clean Si(001)-2×1, gain peak (mostly the scissor of BH2 bonded to Ge) in the infrared difference spectrum (after less before, reacting groups only, field normal to the surface, 20 cm-1 line width) of the step BH3(g) → BH2* + H* (at neighbouring atoms of two dimers in one row (bare Si and bare Ge)), 2.4 nm² cell by r2SCAN+rVV10 (remark: the product may have lower forms) -> harmonic wavenumber 1112 cm-1